Computed values

Calculations on yttrium hexaboride (Pm-3m) (+2% biaxial strain in the (110) plane) with DFT-HSE06 yield a density of states within about 0.2 eV of the Fermi level of 0.108 states/eV per atom.
With DFT-r2SCAN, we obtain for PrAg3Sb2 (P-3m1) a density of states within about 0.2 eV of the Fermi level of 0.686 states/eV per atom, a spin polarisation near the Fermi level of 75.19 % and a largest spin moment on one atom of 2.127 μB.
With r2SCAN+D3(BJ), we obtain for ScIn2Se4 (R-3m) a density of states within about 0.2 eV of the Fermi level of 0.505 states/eV per atom.
Calculations on WGaP (C2) with WC yield a density of states within about 0.2 eV of the Fermi level of 0.288 states/eV per atom.
Calculations on TiCoCu (I4mm) (+0.8% biaxial strain in the (001) plane) with r2SCAN-L yield a density of states within about 0.2 eV of the Fermi level of 0.704 states/eV per atom, a mean Fermi velocity of 2.307 10⁵ m/s, a spin polarisation near the Fermi level of -40.43 % and a largest spin moment on one atom of 0.809 μB.
Calculations on YIr2GeP (I4mm) with OFR2 yield a density of states within about 0.2 eV of the Fermi level of 0.361 states/eV per atom.
Calculations on KHgH3 (Pm-3m) with DFT (LDA) yield a density of states within about 0.2 eV of the Fermi level of 0.110 states/eV per atom.
With DFT-r2SCAN, we obtain for BaPdP (P6_3/mmc) a density of states within about 0.2 eV of the Fermi level of 0.599 states/eV per atom.
With DFT (LDA), we obtain for In4NP2As (Pmm2) a density of states within about 0.2 eV of the Fermi level of 0.034 states/eV per atom.
With r2SCAN+D3(BJ), we obtain for KHg4Bi3 (P4/mmm) a density of states within about 0.2 eV of the Fermi level of 0.357 states/eV per atom.
With DFT (LDA), we obtain for Ir2Cu5 (R-3m) (on the lattice of Co2Cu5) a density of states within about 0.2 eV of the Fermi level of 0.465 states/eV per atom.
With DFT-PBEsol, we obtain for Hf5Bi2N3 (R-3m) a density of states within about 0.2 eV of the Fermi level of 0.533 states/eV per atom.
With HSE03, we obtain for Co2Pt2Ni3 (C2/m) (remark: doubtful: it relaxed to a cell whose proportions differ from the given one's by over 8%) a density of states within about 0.2 eV of the Fermi level of 0.344 states/eV per atom, a spin polarisation near the Fermi level of -32.71 % and a largest spin moment on one atom of 2.329 μB.
With DFT-HSE06, we obtain for B2 rhodium aluminide (-1% biaxial strain in the (110) plane) a density of states within about 0.2 eV of the Fermi level of 0.166 states/eV per atom and a mean Fermi velocity of 8.454 10⁵ m/s.
With DFT-r2SCAN, we obtain for nickel dioxide (I4_1/amd) a density of states within about 0.2 eV of the Fermi level of 0.518 states/eV per atom.
Calculations on Sr2Fe2OSe2F2 (I4/mmm) (no spin) with DFT (LDA) yield a density of states within about 0.2 eV of the Fermi level of 1.083 states/eV per atom.
With vdW-DF-cx, we obtain for V2TiZr2N5 (R3m) (+1.5% uniaxial strain along [0001]) a density of states within about 0.2 eV of the Fermi level of 0.510 states/eV per atom.
With WC, we obtain for YSb (P4/mmm) a density of states within about 0.2 eV of the Fermi level of 0.923 states/eV per atom and a mean Fermi velocity of 3.507 10⁵ m/s.
With DFT (LDA), we obtain for Ru7Co (P-6m2) a density of states within about 0.2 eV of the Fermi level of 0.911 states/eV per atom, a spin polarisation near the Fermi level of -0.34 % and a largest spin moment on one atom of 0.969 μB.
Calculations on Mn2CuCd (F-43m) with DFT-r2SCAN yield a density of states within about 0.2 eV of the Fermi level of 0.578 states/eV per atom, a mean Fermi velocity of 4.786 10⁵ m/s, a spin polarisation near the Fermi level of 3.74 % and a largest spin moment on one atom of 3.908 μB.
Calculations on hcp Ru (P63/mmc) with DFT-HSE06 yield a density of states within about 0.2 eV of the Fermi level of 0.577 states/eV per atom and an energy relative to the fcc structure of -160.4 meV/atom.
With DFT-HSE06, we obtain for Hf2AuAl (I4/mmm) a density of states within about 0.2 eV of the Fermi level of 0.656 states/eV per atom and a mean Fermi velocity of 5.485 10⁵ m/s.
Calculations on ScNbCN (P-6m2) with vdW-DF3-opt2 yield a density of states within about 0.2 eV of the Fermi level of 0.372 states/eV per atom.
Calculations on Ni2PdCuSn4 (P-3m1) with DFT (LDA) yield a density of states within about 0.2 eV of the Fermi level of 0.500 states/eV per atom.